Computed values

CaPtGa2Al in Imm2, orthorhombic by r2SCAN => Vzz(Pt) -8.71 ×10²¹ V/m², Pt-site field-gradient asymmetry parameter 0.72
YPt4Au8 in I4/mmm, tetragonal by r2SCAN => Vzz(Pt) -15.5 ×10²¹ V/m², Pt-site field-gradient asymmetry parameter 0.44
Sr4Fe3IrSi4 in Pm, monoclinic by r²SCAN+rVV10 => Vzz(Ir) 5.46 ×10²¹ V/m², Ir-site field-gradient asymmetry parameter 0.57, Ir quadrupolar coupling constant CQ (absolute value) 108 MHz, highest-frequency Ir NQR line 56.7 MHz
Pt2RhSb in Cmmm, orthorhombic by r2SCAN => Vzz(Pt) -23.2 ×10²¹ V/m², Pt-site field-gradient asymmetry parameter 0.09